1. Ba9Ca17PdO27 in P3m1, no. 156: r2SCAN0 (remark: the magnetic order is undecided) maximum atomic magnetic moment μ_max 1.37 Bohr magnetons, saturation magnetization 0.03 T
2. Fe5Ni7 in C2/m: r2SCAN+rVV10 maximum atomic magnetic moment μ_max 2.99 Bohr magnetons, saturation magnetization 1.69 T, magnitude of the spin polarisation of the Fermi-level density of states 56 %, energy gain of the FM state over the most stable alternative spin configuration 66 meV per magnetic atom